{"compound": "SiH2OH* → SiH2* + OH* on the Mo/Si-terminated tetragonal MoSi2(110) surface", "method": "harmonic transition-state theory on rev-vdW-DF2", "remark": "this method missed its lab check on barriers", "log₁₀ of the forward rate constant k_f (s⁻¹) at 200 °C": 5.0, "log₁₀ of the forward rate constant k_f (s⁻¹) at 300 °C": 6.3, "log₁₀ of the forward rate constant k_f (s⁻¹) at 400 °C": 7.1, "log10 of the site-normalized backward rate constant in s⁻¹ at unit coverages, 300 °C": 6.2}
{"compound": "reaction Ru(CO)5* + O* → Ru(CO)4* + CO2* on Ru(0001) precovered with 5.0 O per nm²", "system": "1.59 nm² of surface per periodic cell", "method": "harmonic transition-state theory on r²SCAN+rVV10//rev-vdW-DF2", "remark": "the same calculation in rev-vdW-DF2 missed its lab check on clean surfaces' barriers; a ligand is bound by another atom than usual; an adsorbed state may be short-lived; the barrier may be far too high, as the path may not begin at the reactant's lowest pose; may be too fast, as any rise to the separated fragments isn't counted", "common logarithm of the rate constant of the forward reaction in s⁻¹ per site, at 200 °C and unit coverages": -15.0, "common logarithm of the rate constant of the forward reaction in s⁻¹ per site, at 300 °C and unit coverages": -10.0, "common logarithm of the rate constant of the forward reaction in s⁻¹ per site, at 400 °C and unit coverages": -6.4}